Simulation summary

r²SCAN run on Zr3Pt4Si4 (space group C2/m) finished: cell parameter a = 7.902 angstrom, b-axis length = 13.06 angstrom, unit-cell edge length c = 4.025 angstrom
HSE run on KTlS3 (space group Cc, no. 9) finished: cell parameter a = 7.263 angstrom, b-axis length = 10.37 angstrom, unit-cell edge length c = 7.409 angstrom
HSE06+D3(BJ) run on Ta2Mo2SSe7 (space group Pm) finished: N(E) within ~0.4 eV of EF = 0.351 states/eV per atom
GGA-PBEsol run on Nb2Fe (space group I4/mcm, no. 140) finished: volume = 15 A^3/atom
optB88-vdW run on SrSn5Te6 (space group C2/m) finished: calculated maximum gap around the Fermi energy = 0.348 eV, calculated E_LUMO − E_HOMO = 0.348 eV
GGA-PBEsol run on Cs2CdSnCl6 (space group Fm-3m, no. 225), I_Cl, sublattice concentration 1/18 finished: calculated maximum gap around the Fermi energy = 1.527 eV, calculated E_LUMO − E_HOMO = 1.527 eV
GGA-PBEsol run on Nb2Rh (space group I4/mcm), (101) surface, 10.0 Å film finished: N(E) within ~0.2 eV of EF = 1.159 states/eV per atom
r²SCAN run on Sr3Ag3Zn8 (space group C2/m) finished: N(E) within ~0.4 eV of EF = 0.439 states/eV per atom
SCAN+rVV10 run on Sr4SbP2 (space group I-42d, no. 122), neutral Sb_P, 28-atom supercell finished: N(E) within ~0.4 eV of EF = 0.713 states/eV per atom
HSE run on Ge3Si2C (space group P3m1), neutral Si-on-Ge antisite (next to 1 C), 54-atom cell finished: N(E) within ~0.4 eV of EF = 0.055 states/eV per atom
HSE06+BSE run on ordered K1.25Li0.75O (space group P-43m, no. 215) finished: EB of the lowest-lying direct exciton = 0.774 eV, RI at 589 nm (incl. excitons) = 2.018
r²SCAN run on Sc3GeTe2 (space group Fddd), (001) surface, 12.0 Å film finished: γ_surf = 1.4 J/m^2